Relaxed structures from a DFT study of the reaction Ga-O-H* + Sn(NMe2)4 → Ga-O-Sn(NMe2)3* + HNMe2 (next cycle's ligand exchange; following O-H* + GaMe3 → O-GaMe2* + CH4 and then O-GaMe2* + H2O → O-GaMe(OH)* + CH4 and then O-GaMe(OH)* + H2O → O-Ga(OH)2* + CH4; the grafted Ga is bonded to one O and one OH of the surface) on α-cristobalite SiO2(101) with 4.9 single silanols per nm²

They can include metastable forms, forms that only their symmetry keeps from distorting, and reference structures, such as a clean host or a free molecule. Many lattices were held, and may come from another functional. Learned potentials proposed many of the starting structures, and made any amorphous part.

A slab (1 Ga, 17 H, 66 O and 32 Si atoms), relaxed in r2SCAN+rVV10 with the first 40 atoms held:
116
Lattice="12.8567 0 0 -2.0524 12.6918 0 0 0 27.5" pbc="T T F"
H 7.08 2.814 6
H 3.353 5.987 6
H -0.375 9.16 6
H 8.755 12.333 6
H 1.73 0.184 6.474
H 10.859 3.357 6.474
H 7.132 6.53 6.474
H 3.405 9.703 6.474
O 5.86 1.102 7.332
O 2.133 4.275 7.332
O 11.262 7.448 7.332
O 7.535 10.621 7.332
Si 6.589 2.542 7.355
Si 2.862 5.715 7.355
Si -0.866 8.888 7.355
Si 8.264 12.061 7.355
Si 2.254 0.294 7.843
O 9.266 0.518 7.774
Si 11.383 3.467 7.843
O 5.539 3.691 7.774
Si 7.656 6.64 7.843
O 1.812 6.864 7.774
Si 3.929 9.813 7.843
O 10.942 10.037 7.774
O 0 2.816 7.898
O 9.129 5.989 7.898
O 5.402 9.162 7.898
O 1.675 12.335 7.898
Si 5.232 0.017 8.345
O 2.383 1.84 8.29
Si 1.505 3.19 8.345
O 11.512 5.013 8.29
Si 10.634 6.363 8.345
O 7.785 8.186 8.29
Si 6.907 9.536 8.345
O 4.058 11.358 8.29
O 7.806 2.577 8.414
O 4.078 5.75 8.414
O 0.351 8.923 8.414
O 9.48 12.096 8.414
Si 1.645 8.063 8.847
Si 10.78 11.238 8.849
Si 9.108 1.72 8.852
O 10.409 2.675 8.868
Si 5.377 4.896 8.862
O 6.685 5.845 8.865
O 2.954 9.015 8.869
O -0.774 12.193 8.866
O 5.252 0.66 9.829
O 1.547 3.822 9.829
O 10.644 7.001 9.828
O 6.966 10.148 9.835
O 1.401 7.46 10.324
O 10.565 10.659 10.338
O 8.929 1.142 10.356
O 5.178 4.381 10.383
O 0.088 2.147 11.224
O 5.523 8.446 11.239
O 1.754 11.651 11.193
Si 4.569 0.382 11.263
Si 0.884 3.559 11.272
O 9.223 5.322 11.259
Si 9.998 6.747 11.282
Si 6.316 9.855 11.274
O -0.135 4.765 11.609
O 8.977 7.945 11.645
O 5.279 11.069 11.579
O 3.585 1.588 11.661
Si 1.911 7.659 11.844
Si 9.423 1.35 11.886
Si 5.648 4.556 11.928
Si 11.087 10.856 11.859
O 3.38 7.015 12.018
O -0.308 10.202 12.036
O 10.892 0.746 12.145
O 7.125 3.94 12.128
O 2.075 9.222 12.207
O -1.629 12.421 12.236
O 9.487 2.905 12.292
Si 1.229 10.601 12.331
O 5.759 0.359 12.381
Si 12.451 1.105 12.371
O 2.027 3.553 12.414
Si 8.67 4.298 12.394
O 5.74 6.104 12.407
O 11.172 6.753 12.391
Si 4.882 7.477 12.38
O 7.441 9.892 12.43
Si 5.059 12.237 12.654
O 8.371 0.522 12.82
Si 3.356 2.715 12.815
Si -0.374 5.885 12.756
O 0.893 6.893 12.841
Si 8.802 9.075 12.802
O 10.038 10.111 12.831
O 4.623 3.723 12.857
O -0.166 1.782 13.834
O 4.999 8.323 13.765
O 1.462 11.258 13.766
O 8.845 4.968 13.865
O 4.721 11.455 14.106
H 0.737 1.715 14.182
O 3.023 2.057 14.249
H 9.749 5.075 14.191
O -0.708 5.167 14.177
H 5.148 10.585 14.22
H -0.371 4.273 14.313
O 8.703 8.425 14.276
H 8.21 7.605 14.375
H 4.267 8.469 14.391
H 3.646 1.461 14.72
Ga 2.848 11.335 14.909
O 4.689 0.273 15.649
O 3.336 9.732 15.613
H 2.625 9.296 16.093
H 5.375 0.554 16.26

A slab (6 C, 1 Ga, 34 H, 3 N, 66 O, 32 Si and 1 Sn atoms), relaxed in r2SCAN+rVV10 with the first 40 atoms held:
143
Lattice="12.8567 0 0 -2.0524 12.6918 0 0 0 27.5" pbc="T T F"
H 7.08 2.814 6
H 3.353 5.987 6
H -0.375 9.16 6
H 8.755 12.333 6
H 1.73 0.184 6.474
H 10.859 3.357 6.474
H 7.132 6.53 6.474
H 3.405 9.703 6.474
O 5.86 1.102 7.332
O 2.133 4.275 7.332
O 11.262 7.448 7.332
O 7.535 10.621 7.332
Si 6.589 2.542 7.355
Si 2.862 5.715 7.355
Si -0.866 8.888 7.355
Si 8.264 12.061 7.355
Si 2.254 0.294 7.843
O 9.266 0.518 7.774
Si 11.383 3.467 7.843
O 5.539 3.691 7.774
Si 7.656 6.64 7.843
O 1.812 6.864 7.774
Si 3.929 9.813 7.843
O 10.942 10.037 7.774
O 0 2.816 7.898
O 9.129 5.989 7.898
O 5.402 9.162 7.898
O 1.675 12.335 7.898
Si 5.232 0.017 8.345
O 2.383 1.84 8.29
Si 1.505 3.19 8.345
O 11.512 5.013 8.29
Si 10.634 6.363 8.345
O 7.785 8.186 8.29
Si 6.907 9.536 8.345
O 4.058 11.358 8.29
O 7.806 2.577 8.414
O 4.078 5.75 8.414
O 0.351 8.923 8.414
O 9.48 12.096 8.414
Si 1.644 8.064 8.842
Si 9.107 1.719 8.857
O 10.409 2.674 8.868
Si 5.377 4.897 8.862
O 6.685 5.845 8.864
O 2.954 9.014 8.869
Si 10.783 11.238 8.856
O -0.773 12.196 8.865
O 5.219 0.647 9.834
O 1.551 3.839 9.815
O 10.651 6.995 9.83
O 6.977 10.149 9.834
O 1.374 7.458 10.31
O 8.921 1.155 10.368
O 5.178 4.391 10.387
O 10.609 10.668 10.357
O 0.102 2.131 11.188
Si 0.863 3.561 11.238
O 5.502 8.475 11.237
Si 4.571 0.404 11.293
O 9.208 5.321 11.252
Si 9.992 6.741 11.277
Si 6.315 9.871 11.272
O 1.761 11.668 11.309
O -0.199 4.739 11.546
O 8.981 7.948 11.629
O 5.29 11.096 11.558
O 3.586 1.619 11.678
Si 1.906 7.636 11.821
Si 9.404 1.356 11.905
Si 5.628 4.591 11.935
O 3.377 6.992 11.948
Si 11.096 10.87 11.892
O -0.3 10.24 12.143
O 10.886 0.779 12.152
O 7.101 3.967 12.153
O 2.046 9.188 12.225
O 9.454 2.913 12.321
O -1.648 12.437 12.275
O 5.79 0.408 12.372
Si 12.446 1.13 12.364
O 1.998 3.602 12.383
Si 8.649 4.313 12.399
O 5.729 6.136 12.415
O 11.158 6.735 12.4
Si 4.855 7.507 12.374
O 7.439 9.889 12.431
Si 1.256 10.591 12.43
Si -0.389 5.842 12.715
Si 5.053 12.232 12.664
O 8.377 0.507 12.846
Si 3.322 2.765 12.808
O 0.893 6.828 12.799
Si 8.797 9.068 12.795
O 10.027 10.113 12.836
O 4.587 3.776 12.865
O 4.845 8.357 13.75
O -0.161 1.866 13.802
O 8.848 5.016 13.859
O 1.539 11.154 13.897
H 0.748 1.817 14.141
O -0.674 5.083 14.13
H 4.934 10.452 14.094
O 4.671 11.399 14.071
O 2.949 2.138 14.244
H -0.436 4.146 14.173
H 9.756 5.062 14.187
H 8.398 7.456 14.276
O 8.694 8.373 14.252
H 4.269 7.996 14.547
H -0.238 8.783 14.564
H 3.631 1.589 14.719
H 2.048 6.277 14.834
H 3.635 5.499 14.855
Ga 2.88 11.572 15.036
H 0.056 7.2 15.334
O 4.823 0.66 15.363
C 2.932 6.101 15.447
C -0.315 8.212 15.503
H 11.472 8.135 15.744
N 3.57 7.373 15.812
H 5.476 6.512 16.033
H -0.137 10.846 16.097
H 5.239 0.928 16.186
H 2.646 5.502 16.323
O 3.298 10.461 16.359
C 4.775 7.12 16.619
N 0.376 8.827 16.624
Sn 2.39 8.789 16.831
H 5.272 8.064 16.861
C -0.18 10.14 16.942
H -1.236 10.019 17.218
H 4.556 6.586 17.554
H 0.34 10.581 17.798
H 4.396 9.938 18.75
N 2.688 8.725 18.826
H 1.094 7.403 19.155
C 3.945 9.173 19.388
H 4.676 8.356 19.522
C 2.046 7.69 19.61
H 2.666 6.783 19.724
H 3.775 9.621 20.377
H 1.831 8.063 20.622

A slab (6 C, 1 Ga, 34 H, 3 N, 66 O, 32 Si and 1 Sn atoms), relaxed in r2SCAN+rVV10 with the first 40 atoms held:
143
Lattice="12.8567 0 0 -2.0524 12.6918 0 0 0 27.5" pbc="T T F"
H 7.08 2.814 6
H 3.353 5.987 6
H -0.375 9.16 6
H 8.755 12.333 6
H 1.73 0.184 6.474
H 10.859 3.357 6.474
H 7.132 6.53 6.474
H 3.405 9.703 6.474
O 5.86 1.102 7.332
O 2.133 4.275 7.332
O 11.262 7.448 7.332
O 7.535 10.621 7.332
Si 6.589 2.542 7.355
Si 2.862 5.715 7.355
Si -0.866 8.888 7.355
Si 8.264 12.061 7.355
Si 2.254 0.294 7.843
O 9.266 0.518 7.774
Si 11.383 3.467 7.843
O 5.539 3.691 7.774
Si 7.656 6.64 7.843
O 1.812 6.864 7.774
Si 3.929 9.813 7.843
O 10.942 10.037 7.774
O 0 2.816 7.898
O 9.129 5.989 7.898
O 5.402 9.162 7.898
O 1.675 12.335 7.898
Si 5.232 0.017 8.345
O 2.383 1.84 8.29
Si 1.505 3.19 8.345
O 11.512 5.013 8.29
Si 10.634 6.363 8.345
O 7.785 8.186 8.29
Si 6.907 9.536 8.345
O 4.058 11.358 8.29
O 7.806 2.577 8.414
O 4.078 5.75 8.414
O 0.351 8.923 8.414
O 9.48 12.096 8.414
Si 1.643 8.063 8.847
Si 9.106 1.718 8.859
O 10.409 2.673 8.868
Si 5.377 4.899 8.862
O 6.687 5.844 8.864
O 2.953 9.013 8.869
Si 10.781 11.238 8.854
O -0.774 12.195 8.865
O 5.229 0.657 9.83
O 1.549 3.826 9.822
O 10.653 6.995 9.829
O 6.991 10.155 9.828
O 1.372 7.465 10.32
O 8.917 1.156 10.371
O 5.178 4.401 10.389
O 10.592 10.665 10.351
O 0.079 2.143 11.21
O 5.51 8.463 11.194
O 1.737 11.668 11.242
Si 4.563 0.396 11.277
Si 0.865 3.561 11.251
O 9.236 5.303 11.255
Si 10 6.735 11.276
Si 6.317 9.861 11.256
O 5.282 11.078 11.535
O -0.172 4.76 11.562
O 8.973 7.93 11.627
O 3.588 1.614 11.676
Si 1.903 7.653 11.833
Si 9.385 1.341 11.915
Si 5.627 4.603 11.936
Si 11.08 10.865 11.885
O 3.377 7.013 11.954
O -0.314 10.235 12.12
O 10.87 0.77 12.165
O 7.103 3.99 12.157
O 2.046 9.211 12.219
O 9.43 2.894 12.346
O -1.664 12.432 12.268
O 5.769 0.368 12.371
Si 12.43 1.125 12.373
O 2 3.581 12.398
Si 8.655 4.311 12.406
O 5.717 6.146 12.429
O 11.168 6.752 12.397
Si 4.859 7.529 12.36
O 7.432 9.878 12.424
Si 1.239 10.609 12.384
Si -0.379 5.865 12.728
Si 5.036 12.195 12.657
O 8.355 0.478 12.844
Si 3.334 2.754 12.812
O 0.898 6.856 12.828
Si 8.787 9.054 12.789
O 10.018 10.1 12.831
O 4.593 3.773 12.861
O 4.869 8.416 13.711
O -0.174 1.84 13.821
O 1.518 11.232 13.827
O 8.865 5.024 13.86
H 4.868 10.352 13.997
O 4.651 11.319 14.041
O -0.703 5.099 14.132
H 0.736 1.785 14.157
H -0.429 4.173 14.192
H 9.779 5.058 14.179
O 8.674 8.354 14.244
O 2.987 2.124 14.254
H 8.457 7.414 14.253
H 4.418 7.992 14.598
H 3.673 1.574 14.717
H 4.037 5.534 14.747
H -0.829 8.336 14.93
H 2.4 6.195 14.96
Ga 2.866 11.537 14.988
H 0.243 9.718 15.181
O 4.882 0.619 15.368
C 3.364 6.042 15.449
C -0.229 8.87 15.681
N 3.948 7.338 15.836
H 5.892 6.546 15.892
H 5.259 0.84 16.223
N 0.765 7.976 16.248
H 3.224 5.376 16.312
H -0.382 6.22 16.253
O 3.139 10.385 16.315
H -0.928 9.26 16.439
C 5.228 7.142 16.53
H 5.712 8.107 16.7
Sn 2.59 8.585 16.829
C 0.176 6.852 16.955
H 0.948 6.229 17.42
H 5.112 6.619 17.488
H -0.521 7.17 17.748
N 2.883 8.376 18.838
H 4.96 8.75 18.791
H 0.812 8.262 19.226
C 4.082 8.984 19.396
H 4.013 10.081 19.482
C 1.719 8.688 19.659
H 1.56 9.772 19.793
H 4.258 8.584 20.405
H 1.848 8.251 20.659

A slab (6 C, 1 Ga, 34 H, 3 N, 66 O, 32 Si and 1 Sn atoms), relaxed in r2SCAN+rVV10 with the first 40 atoms held:
143
Lattice="12.8567 0 0 -2.0524 12.6918 0 0 0 27.5" pbc="T T F"
H 7.08 2.814 6
H 3.353 5.987 6
H -0.375 9.16 6
H 8.755 12.333 6
H 1.73 0.184 6.474
H 10.859 3.357 6.474
H 7.132 6.53 6.474
H 3.405 9.703 6.474
O 5.86 1.102 7.332
O 2.133 4.275 7.332
O 11.262 7.448 7.332
O 7.535 10.621 7.332
Si 6.589 2.542 7.355
Si 2.862 5.715 7.355
Si -0.866 8.888 7.355
Si 8.264 12.061 7.355
Si 2.254 0.294 7.843
O 9.266 0.518 7.774
Si 11.383 3.467 7.843
O 5.539 3.691 7.774
Si 7.656 6.64 7.843
O 1.812 6.864 7.774
Si 3.929 9.813 7.843
O 10.942 10.037 7.774
O 0 2.816 7.898
O 9.129 5.989 7.898
O 5.402 9.162 7.898
O 1.675 12.335 7.898
Si 5.232 0.017 8.345
O 2.383 1.84 8.29
Si 1.505 3.19 8.345
O 11.512 5.013 8.29
Si 10.634 6.363 8.345
O 7.785 8.186 8.29
Si 6.907 9.536 8.345
O 4.058 11.358 8.29
O 7.806 2.577 8.414
O 4.078 5.75 8.414
O 0.351 8.923 8.414
O 9.48 12.096 8.414
Si 1.644 8.063 8.845
Si 9.106 1.718 8.859
O 10.409 2.672 8.868
Si 5.377 4.898 8.862
O 6.686 5.844 8.864
O 2.954 9.013 8.869
Si 10.781 11.238 8.854
O -0.774 12.196 8.865
O 5.228 0.655 9.831
O 1.547 3.827 9.822
O 10.653 6.991 9.831
O 6.99 10.155 9.829
O 1.371 7.462 10.315
O 8.915 1.155 10.37
O 5.179 4.4 10.388
O 10.595 10.666 10.352
O 0.082 2.135 11.204
Si 0.862 3.557 11.249
O 5.514 8.458 11.195
O 1.738 11.663 11.244
Si 4.563 0.392 11.278
O 9.233 5.3 11.256
Si 10.001 6.73 11.279
Si 6.318 9.857 11.257
O 5.28 11.071 11.541
O -0.181 4.749 11.563
O 8.975 7.927 11.629
O 3.587 1.61 11.678
Si 1.903 7.647 11.828
Si 9.385 1.338 11.913
Si 5.626 4.6 11.936
O 3.378 7.007 11.947
Si 11.083 10.863 11.886
O -0.312 10.233 12.124
O 10.87 0.766 12.161
O 7.101 3.984 12.157
O 2.048 9.205 12.213
O 9.431 2.89 12.346
O -1.663 12.43 12.273
O 5.769 0.364 12.373
Si 12.429 1.122 12.371
O 1.998 3.579 12.396
Si 8.654 4.307 12.406
O 5.718 6.143 12.429
O 11.166 6.743 12.403
Si 4.859 7.524 12.358
O 7.434 9.874 12.425
Si 1.242 10.602 12.385
Si -0.379 5.857 12.73
Si 5.036 12.192 12.66
O 8.356 0.475 12.844
Si 3.331 2.753 12.811
O 0.899 6.844 12.816
Si 8.79 9.052 12.79
O 10.019 10.099 12.831
O 4.59 3.771 12.859
O 4.861 8.41 13.711
O -0.178 1.844 13.817
O 1.527 11.223 13.828
O 8.861 5.018 13.862
H 4.867 10.351 14
O 4.652 11.318 14.047
O -0.685 5.09 14.137
H 0.73 1.791 14.155
H -0.438 4.155 14.18
H 9.775 5.058 14.18
O 8.685 8.356 14.247
O 2.984 2.125 14.254
H 8.434 7.425 14.262
H 4.354 8 14.574
H 3.674 1.58 14.716
H 3.957 5.545 14.714
H 2.313 6.207 14.827
Ga 2.868 11.551 14.988
H -1.163 8.93 15.233
O 4.895 0.634 15.358
C 3.247 6.059 15.374
H 0.124 10.125 15.413
N 3.802 7.357 15.787
C -0.354 9.27 15.895
H 5.772 6.639 15.976
H -0.898 6.716 16.138
N 0.595 8.177 16.079
H 5.249 0.852 16.225
H 3.059 5.395 16.23
O 3.108 10.414 16.337
C 5.029 7.178 16.576
C -0.041 7.042 16.738
H 0.645 6.191 16.8
H 5.451 8.153 16.836
Sn 2.449 8.635 16.763
H -0.818 9.605 16.837
H 4.857 6.609 17.5
H -0.41 7.273 17.752
N 2.715 8.539 18.774
H 3.95 10.235 18.785
H 1.692 6.713 19.005
H 4.733 8.775 19.437
C 3.779 9.327 19.367
H 3.39 6.653 19.527
C 2.491 7.291 19.476
H 3.499 9.625 20.388
H 2.181 7.493 20.512

A slab (6 C, 1 Ga, 34 H, 3 N, 66 O, 32 Si and 1 Sn atoms), relaxed in r2SCAN+rVV10 with the first 40 atoms held:
143
Lattice="12.8567 0 0 -2.0524 12.6918 0 0 0 27.5" pbc="T T F"
H 7.08 2.814 6
H 3.353 5.987 6
H -0.375 9.16 6
H 8.755 12.333 6
H 1.73 0.184 6.474
H 10.859 3.357 6.474
H 7.132 6.53 6.474
H 3.405 9.703 6.474
O 5.86 1.102 7.332
O 2.133 4.275 7.332
O 11.262 7.448 7.332
O 7.535 10.621 7.332
Si 6.589 2.542 7.355
Si 2.862 5.715 7.355
Si -0.866 8.888 7.355
Si 8.264 12.061 7.355
Si 2.254 0.294 7.843
O 9.266 0.518 7.774
Si 11.383 3.467 7.843
O 5.539 3.691 7.774
Si 7.656 6.64 7.843
O 1.812 6.864 7.774
Si 3.929 9.813 7.843
O 10.942 10.037 7.774
O 0 2.816 7.898
O 9.129 5.989 7.898
O 5.402 9.162 7.898
O 1.675 12.335 7.898
Si 5.232 0.017 8.345
O 2.383 1.84 8.29
Si 1.505 3.19 8.345
O 11.512 5.013 8.29
Si 10.634 6.363 8.345
O 7.785 8.186 8.29
Si 6.907 9.536 8.345
O 4.058 11.358 8.29
O 7.806 2.577 8.414
O 4.078 5.75 8.414
O 0.351 8.923 8.414
O 9.48 12.096 8.414
Si 9.112 1.723 8.845
Si 1.645 8.065 8.844
Si 10.772 11.238 8.844
O 10.409 2.682 8.863
Si 5.376 4.891 8.857
O 6.68 5.847 8.867
O 2.955 9.014 8.871
O -0.772 12.183 8.87
O 5.278 0.63 9.843
O 1.583 3.829 9.824
O 10.688 7.008 9.823
O 6.898 10.138 9.854
O 8.975 1.137 10.34
O 1.398 7.461 10.321
O 10.48 10.662 10.32
O 5.185 4.317 10.358
O 0.243 2.049 11.189
O 9.242 5.314 11.194
Si 4.692 0.317 11.316
Si 0.97 3.492 11.271
Si 10.047 6.714 11.268
O 1.913 11.563 11.257
O 5.552 8.471 11.373
Si 6.357 9.881 11.356
O -0.103 4.642 11.641
O 3.637 1.477 11.715
O 9.04 7.903 11.663
O -0.263 10.106 11.73
Si 9.525 1.376 11.844
Si 1.958 7.599 11.826
Si -1.723 10.787 11.791
O 5.368 11.074 11.819
Si 5.711 4.46 11.885
O 3.433 6.954 11.92
O 7.197 3.847 12.042
O 10.987 0.732 12.075
O 9.65 2.945 12.207
O -1.553 12.332 12.237
Si 12.548 1.033 12.333
Si 8.728 4.265 12.321
O 5.807 6.01 12.342
O 2.083 9.14 12.294
Si 1.206 10.512 12.273
O 5.865 0.356 12.429
O 2.126 3.513 12.401
O 11.223 6.662 12.382
Si 4.931 7.367 12.385
O 7.579 9.89 12.414
Si -0.323 5.796 12.748
O 8.472 0.66 12.818
Si 3.43 2.642 12.824
O 0.952 6.797 12.819
Si 8.896 9.041 12.809
O 10.188 10.011 12.846
O 4.714 3.632 12.854
Si 5.195 12.308 12.863
O 1.079 11.131 13.738
O -0.075 1.728 13.795
O 8.848 4.936 13.801
O 4.967 7.907 13.915
H 0.838 1.695 14.122
H 9.744 5.058 14.142
H 4.499 8.752 14.105
O -0.613 5.115 14.203
O 3.066 2.04 14.283
H -0.396 4.175 14.273
O 8.787 8.387 14.288
H 8.235 7.602 14.368
O 5.13 11.872 14.415
H 3.614 1.357 14.728
H 2.787 5.854 14.653
H 4.721 11.01 14.664
H 0.535 8.558 14.888
O 3.624 9.893 15.066
Ga 2.144 11.047 15.174
H 5.449 0.23 15.632
H 1.345 6.367 15.557
H -0.635 9.655 15.629
C 2.332 5.915 15.652
O 4.509 0.044 15.765
H 4.988 5.925 15.751
C 0.204 8.985 15.839
H 2.196 4.89 16.019
H -0.144 8.177 16.492
N 1.312 9.734 16.48
N 3.162 6.638 16.614
Sn 3.214 8.652 16.564
C 4.487 6.02 16.724
H 4.363 5.016 17.148
H 4.722 11.127 17.261
H 5.133 6.594 17.394
H 0.044 11.006 17.592
C 0.875 10.313 17.764
N 4.179 9.31 18.177
C 4.868 10.584 18.199
H 1.697 10.861 18.227
H 5.952 10.45 18.336
H 0.535 9.53 18.451
H 4.501 11.218 19.021
H 3.834 7.556 19.28
C 4.375 8.502 19.36
H 5.44 8.273 19.525
H 4.008 9.024 20.257

A slab (6 C, 1 Ga, 34 H, 3 N, 66 O, 32 Si and 1 Sn atoms), relaxed in r2SCAN+rVV10 with the first 40 atoms held:
143
Lattice="12.8567 0 0 -2.0524 12.6918 0 0 0 27.5" pbc="T T F"
H 7.08 2.814 6
H 3.353 5.987 6
H -0.375 9.16 6
H 8.755 12.333 6
H 1.73 0.184 6.474
H 10.859 3.357 6.474
H 7.132 6.53 6.474
H 3.405 9.703 6.474
O 5.86 1.102 7.332
O 2.133 4.275 7.332
O 11.262 7.448 7.332
O 7.535 10.621 7.332
Si 6.589 2.542 7.355
Si 2.862 5.715 7.355
Si -0.866 8.888 7.355
Si 8.264 12.061 7.355
Si 2.254 0.294 7.843
O 9.266 0.518 7.774
Si 11.383 3.467 7.843
O 5.539 3.691 7.774
Si 7.656 6.64 7.843
O 1.812 6.864 7.774
Si 3.929 9.813 7.843
O 10.942 10.037 7.774
O 0 2.816 7.898
O 9.129 5.989 7.898
O 5.402 9.162 7.898
O 1.675 12.335 7.898
Si 5.232 0.017 8.345
O 2.383 1.84 8.29
Si 1.505 3.19 8.345
O 11.512 5.013 8.29
Si 10.634 6.363 8.345
O 7.785 8.186 8.29
Si 6.907 9.536 8.345
O 4.058 11.358 8.29
O 7.806 2.577 8.414
O 4.078 5.75 8.414
O 0.351 8.923 8.414
O 9.48 12.096 8.414
Si 1.651 8.066 8.841
Si 10.777 11.238 8.843
Si 9.107 1.718 8.853
O 10.408 2.676 8.867
Si 5.378 4.892 8.855
O 6.682 5.846 8.867
O 2.954 9.021 8.867
O -0.775 12.191 8.867
O 5.294 0.663 9.824
O 1.505 3.824 9.835
O 10.647 6.998 9.83
O 6.946 10.169 9.83
O 8.931 1.126 10.347
O 1.453 7.461 10.324
O 10.548 10.633 10.32
O 5.178 4.327 10.358
O 1.77 11.697 11.19
Si 4.637 0.396 11.269
O 0.104 2.177 11.313
Si 0.889 3.591 11.309
O 9.26 5.317 11.287
Si 10.023 6.745 11.295
O 5.567 8.466 11.266
Si 6.329 9.893 11.291
O 3.634 1.608 11.626
O -0.097 4.807 11.706
O 9 7.94 11.667
O 5.289 11.079 11.651
Si 2 7.708 11.822
Si -1.733 10.835 11.815
Si 9.442 1.319 11.873
Si 5.705 4.511 11.881
O -0.267 10.173 11.941
O 3.451 7.037 12.033
O 10.909 0.682 12.096
O 7.171 3.865 12.059
O 2.154 9.277 12.154
O -1.586 12.401 12.173
O 9.56 2.882 12.255
O 5.832 6.064 12.298
Si 1.252 10.618 12.285
O 5.788 0.374 12.411
Si 12.453 1.06 12.379
O 2.09 3.597 12.395
Si 8.706 4.247 12.377
O 11.205 6.773 12.397
Si 4.984 7.439 12.382
O 7.501 9.935 12.406
O 8.392 0.54 12.831
Si 3.403 2.732 12.762
Si -0.306 5.977 12.809
O 0.956 7.006 12.84
Si 8.836 9.098 12.795
O 10.119 10.082 12.834
Si 5.073 12.231 12.765
O 4.674 3.728 12.86
O 5.169 8.09 13.848
O 1.399 11.247 13.752
O -0.228 1.603 13.898
O 8.811 4.87 13.875
H 0.68 1.77 14.184
O 3.054 2.045 14.201
H 9.696 5.017 14.23
O 4.792 11.544 14.228
O -0.501 5.407 14.307
H 4.368 8.416 14.35
O 8.714 8.489 14.293
H 3.49 1.214 14.426
H 2.912 5.992 14.401
H 7.975 7.89 14.447
H 5.316 10.756 14.418
H -0.146 8.725 14.46
H 2.234 4.432 14.881
H 0.19 5.734 14.948
H -1.004 10.142 15.081
O 3.122 8.955 15.193
Ga 2.161 10.571 15.243
C 2.618 5.385 15.259
C -0.489 9.221 15.371
H 3.501 5.172 15.878
H -1.209 8.568 15.876
N 1.532 6.046 16.011
H 3.515 12.194 16.143
N 0.659 9.544 16.248
O 2.678 11.816 16.437
Sn 2.082 7.957 16.525
H 0.712 4.262 16.722
C 1.105 5.2 17.133
H -0.286 11.148 17.238
C 0.212 10.205 17.486
H 4.343 9.528 17.574
H 0.298 5.681 17.692
H 1.925 4.948 17.82
H -0.497 9.577 18.038
H 1.072 10.436 18.117
N 3.007 8.077 18.314
C 3.915 9.196 18.522
H 3.425 10.063 18.99
H 4.739 8.878 19.175
H 1.686 6.811 19.362
C 2.368 7.644 19.543
H 1.801 8.451 20.035
H 3.13 7.3 20.255
